the gas-phase ion-pair formation e⁻ + Ir(allyl)(CO) → Ir(allyl)⁻ + CO⁺ + e⁻ by PBE0-D3(BJ)//ωB97X-D3(BJ) (remark: not checked against measurements) => thermochemical threshold at 0 K 16.00 eV
the reaction Ir(acac)3* + H* → Ir(acac)2* + Hacac* on Si-terminated IrSi(011) (axes b < a < c), Hacac: acetylacetone (enol), acac: acetylacetonate by harmonic transition-state theory on optB88-vdW//rev-vdW-DF2 (remark: the same calculation in rev-vdW-DF2 missed its lab check on barriers; only an estimate, as no saddle converged) => lg(kf/s⁻¹) at 200 °C, site-normalised, unit coverages -5.0, lg(kf/s⁻¹) at 300 °C, site-normalised, unit coverages -1.7, lg(kf/s⁻¹) at 400 °C, site-normalised, unit coverages 0.6, lg(k_rev/s⁻¹) at 300 °C, site-normalised, unit coverages -26.7
Cd adatom on freestanding h-BN (monolayer) with a four-atom pore, made by removing one N and its three neighbours, with each of the 6 rim atoms capped by a single H by RPBE on r²SCAN+rVV10 geometries (remark: the same calculation in r2SCAN+rVV10 missed its lab check) => Eb at the lowest-energy site, relative to the free atom (positive = bound) -0.13 eV, transition-state energy for penetration relative to the free atom 2.62 eV, lowest-energy-site energy with respect to an adatom on the pristine monolayer 0.01 eV, ETS for penetration vs. adatom on the pristine sheet 2.50 eV
trivalent Si center back-bonded to two Si atoms and one O atom near the Si(001)/Al2O3 interface, 0.6 Å into the Si from interface 2, the lower (001) face of Si against Al2O3 by HISS (remark: one site in one model; the same calculation in HSE06 failed its lab check) => U_eff (q = 0) 0.37 eV
wurtzite GaN [P6_3mc], Zn_{i} defect, with the pure elements as reservoirs by r²SCAN with HSE06 band edges (remark: a lower state may be missing; not checked against measurements) => defect formation energy at mid-gap 4.21 eV, q minimizing the formation energy E_f(q) at EF = Eg/2 above the VBM 2 e
diamond-cubic Ge [Fd-3m], Cd on Ge's site, in the growth that favours it most, with chemical potentials relative to the elements of 0 eV for Cd and 0 eV for Ge by r²SCAN with HSE06 band edges (remark: an unsure finite-size correction; not checked against measurements) => formation energy in the 0 charge state with the Fermi level at the valence band maximum 1.74 eV, formation energy in the -1 charge state with the Fermi level at the valence band maximum 1.93 eV, formation energy in the -2 charge state with the Fermi level at the valence band maximum 2.32 eV, defect formation energy at mid-gap 1.55 eV
the gas-phase reaction InCl2(NH2) → InCl2 + NH2 by a collision-limit estimate on ωB97M-V//PBE0-D3(BJ) (remark: not checked against measurements) => log10 of an upper bound on the high-pressure rate constant in s⁻¹ at 200 °C -14.1, log10 of an upper bound on the high-pressure rate constant in s⁻¹ at 300 °C -8.6, log10 of an upper bound on the high-pressure rate constant in s⁻¹ at 400 °C -4.7
reaction Cr(OH)⁺(g) → Cr⁺(g) + OH(g) by ωB97M-V//ωB97X-D3(BJ) (remark: not checked against measurements) => fragmentation energy at 0 K 2.92 eV
Si(100)(2×1) with 0.5 ML OH and 0.5 ML H paired on each dimer, with OH confined to one side of the row, O atom (in C3H6O2; bonded to H and C) of reacted EtCOOH (inserted into a surface Si-Si bond), coverage 0.85 per nm² by r²SCAN ΔSCF on r²SCAN+rVV10 geometries (remark: other products may be lower) => O 1s binding energy (referenced to the vacuum level of the adsorbate-free surface, calibrated to one measured line) 537.17 eV
freestanding AlN thin film with (10-10) orientation and 7 cation layers derived from the wurtzite structure (P63mc), bare by r²SCAN+rVV10 (remark: not checked against measurements; the k-mesh can miss a band edge) => ionisation energy (mean of both faces) 5.84 eV, mean electron affinity of the two faces 2.62 eV, calculated band gap (counting any surface states) 3.22 eV
H interstitial near the Si(110) interface with SiO2, 0.1 Å into the Si from interface 2, bonded to 2 Si at charge +1, bonded to 1 Si at charge -1 by DFT-r2SCAN (remark: one site in one model; shallow levels aren't counted; its depth differs with its charge) => stable defect charge at EF − EV = 0, with EV that of Si 1 e, equilibrium defect charge for the Fermi level at EC of Si -1 e
Te(tBu)2 adsorbed on hydroxylated α-Al2O3(0001), with 15.3 bridging OH per nm², coverage 0.73 per nm², intact by r²SCAN+rVV10 => net Bader charge of the adsorbate 0.05 e, adsorbate-induced shift of the vacuum level -0.05 eV